Task: estimate the r2SCAN result for KMgAsO4 [P63].
Answer: maximum longitudinal piezoelectric constant e_33 0.50 C/m2, maximum longitudinal piezoelectric coefficient d_33 10.8 pC/N, maximum longitudinal piezoelectric voltage coefficient 141.0 mV m/N, maximum shear-mode piezoelectric charge coefficient 11.4 pC/N, hydrostatic piezoelectric charge coefficient 6.4 pC/N and max. k_t² 6.0 %

Q: What does r2SCAN give for CaMgMn2O4 [Pmn2_1]?
A: The maximum longitudinal piezoelectric constant e_33 is 1.37 C/m2, the maximum longitudinal piezoelectric coefficient d_33 is 30.9 pC/N, the maximum shear-mode piezoelectric charge coefficient is 38.8 pC/N, the hydrostatic piezoelectric charge coefficient is 2.9 pC/N, the lowest principal piezoelectric d coefficient (E ∥ polar axis) is -16.9 pC/N and the maximum effective transverse piezoelectric coefficient e31,f is 1.69 C/m2.

Q: What does r2SCAN+U give for MgNiP2O7 [Cc]?
A: The maximum longitudinal piezoelectric constant e_33 is 1.28 C/m2 and the hydrostatic piezoelectric charge coefficient is 2.1 pC/N.

Q: What does r2SCAN give for Na5Ba4SrMg5Ga5Se20 [I-4]?
A: The maximum longitudinal piezoelectric constant e_33 is 0.44 C/m2, the maximum longitudinal piezoelectric coefficient d_33 is 17.9 pC/N, the maximum longitudinal piezoelectric voltage coefficient is 157.4 mV m/N, the maximum shear-mode piezoelectric charge coefficient is 79.2 pC/N, the hydrostatic piezoelectric charge coefficient is 0.0 pC/N and the max. k_t² is 3.5 %.

Task: estimate the a symmetry test for piezoelectricity result for K2Ba2FeNb3O12 [R3m].
Answer: maximum longitudinal piezoelectric constant e_33 0.00 C/m2, maximum longitudinal piezoelectric coefficient d_33 0.0 pC/N, absolute value of the piezoelectric charge constant d_33 along the c axis 0.0 pC/N, maximum longitudinal piezoelectric voltage coefficient 0.0 mV m/N, maximum shear-mode piezoelectric charge coefficient 0.0 pC/N and hydrostatic piezoelectric charge coefficient 0.0 pC/N

Task: estimate the r2SCAN result for Ba3Zn7O10 [Cmc21].
Answer: maximum longitudinal piezoelectric constant e_33 2.91 C/m2, maximum longitudinal piezoelectric coefficient d_33 101.8 pC/N, maximum longitudinal piezoelectric voltage coefficient 233.0 mV m/N, maximum shear-mode piezoelectric charge coefficient 107.4 pC/N, hydrostatic piezoelectric charge coefficient 49.4 pC/N and max. k_t² 46.8 %

Task: estimate the PBEsol result for SiO2 [Cc].
Answer: maximum longitudinal piezoelectric constant e_33 0.13 C/m2, max. k_t² 0.9 %, maximum thickness-shear mode (TSM) coupling k² 1.8 %, maximum effective transverse piezoelectric coefficient e31,f 0.16 C/m2 and maximum piezoelectric energy-harvesting FOM (e31,f)²/(ε_0ε_r) 0.7 GPa

Task: estimate the r2SCAN+U result for Bi2FeGaO6 [Pc].
Answer: maximum longitudinal piezoelectric constant e_33 5.20 C/m2, maximum longitudinal piezoelectric coefficient d_33 138.1 pC/N, maximum shear-mode piezoelectric charge coefficient 273.6 pC/N, hydrostatic piezoelectric charge coefficient 29.2 pC/N and maximum effective transverse piezoelectric coefficient e31,f 7.74 C/m2

Task: estimate the PBEsol result for MgAl3GeN5 [P21].
Answer: maximum longitudinal piezoelectric constant e_33 1.42 C/m2, maximum longitudinal piezoelectric coefficient d_33 5.9 pC/N, maximum longitudinal piezoelectric voltage coefficient 60.7 mV m/N, maximum shear-mode piezoelectric charge coefficient 7.5 pC/N, hydrostatic piezoelectric charge coefficient 0.7 pC/N and max. k_t² 6.7 %

Task: estimate the LDA result for Sc6Ti2O13 [Amm2].
Answer: maximum longitudinal piezoelectric constant e_33 0.39 C/m2, maximum longitudinal piezoelectric coefficient d_33 3.5 pC/N, maximum longitudinal piezoelectric voltage coefficient 19.7 mV m/N, maximum shear-mode piezoelectric charge coefficient 8.1 pC/N, hydrostatic piezoelectric charge coefficient 2.1 pC/N and max. k_t² 0.4 %

Q: What does r2SCAN give for K7BaHfNb7O24 [R3m]?
A: The maximum longitudinal piezoelectric constant e_33 is 5.50 C/m2, the maximum longitudinal piezoelectric coefficient d_33 is 50.4 pC/N, the maximum longitudinal piezoelectric voltage coefficient is 82.6 mV m/N, the maximum shear-mode piezoelectric charge coefficient is 98.2 pC/N, the hydrostatic piezoelectric charge coefficient is 16.7 pC/N and the max. k_t² is 33.9 %.

Q: What does r2SCAN give for Ba7HfTi6O21 [R3]?
A: The maximum longitudinal piezoelectric constant e_33 is 5.96 C/m2, the maximum longitudinal piezoelectric coefficient d_33 is 90.5 pC/N, the maximum longitudinal piezoelectric voltage coefficient is 94.6 mV m/N, the maximum shear-mode piezoelectric charge coefficient is 178.7 pC/N, the hydrostatic piezoelectric charge coefficient is 23.0 pC/N and the max. k_t² is 37.7 %.

Q: What does PBEsol+U give for Pb2FeNbO6 [R3]?
A: The maximum longitudinal piezoelectric constant e_33 is 8.72 C/m2, the maximum longitudinal piezoelectric voltage coefficient is 64.6 mV m/N, the hydrostatic piezoelectric charge coefficient is 41.5 pC/N, the max. k_t² is 34.8 %, the maximum thickness-shear mode (TSM) coupling k² is 55.6 % and the maximum effective transverse piezoelectric coefficient e31,f is 10.97 C/m2.

Q: What does r2SCAN give for NaNbO3 [Pc]?
A: The maximum longitudinal piezoelectric constant e_33 is 7.59 C/m2, the maximum longitudinal piezoelectric coefficient d_33 is 156.0 pC/N, the maximum longitudinal piezoelectric voltage coefficient is 87.4 mV m/N, the maximum shear-mode piezoelectric charge coefficient is 299.9 pC/N, the hydrostatic piezoelectric charge coefficient is 25.4 pC/N and the max. k_t² is 43.6 %.